Q: What does r2SCAN meta-GGA give for Tl2ZnGeS4 [I-42m] (using the Tl2CdGeS4 cell parameters) (remark: without LO-TO splitting)?
A: The highest zone-center phonon frequency is 378 cm⁻¹.

Task: estimate the GAM result for Ga3AlAs3Sb [R3m] (remark: without LO-TO splitting).
Answer: highest zone-center phonon frequency 313 cm⁻¹

Task: estimate the GFN1-xTB (tight binding) result for Ge5C [P3m1] (remark: without LO-TO splitting).
Answer: highest zone-center phonon frequency 515 cm⁻¹

Q: What does DFT (PBEsol) give for Lu6TeO12 [R-3] (using the Y6TeO12 cell parameters) (remark: without LO-TO splitting)?
A: The highest zone-center phonon frequency is 642 cm⁻¹.